Calculated properties

(100) HfF₄, reaction Hf(NMe2)3* + F* + Ga(NMe2)3(g) → Hf(NMe2)4* + GaF(NMe2)2(g) at a top Hf atom (originally bonded to 6 F), 1.52 nm² supercell by r2SCAN+rVV10 (remark: not checked against measurements; a state may be metastable) → reaction energy of the ligand uptake step 0.17 eV
fluorinated (1̄11) surface of monoclinic ZrO₂ with 18.0 F atoms per nm², reaction Zr* + CO(g) → Zr(CO)* at a top Zr atom (originally bonded to already come out onto the surface, 6.4 Å from its site, and has 6 F), after surface restructuring, in a cell of 1.33 nm² by HSE06-D3(BJ)//r2SCAN+rVV10 (remark: not checked against measurements; a state may be metastable; the surface has many rebuilt forms, and lower ones may exist; the surface is metastable, as it has a lower form) → reaction energy of the ligand uptake step -0.51 eV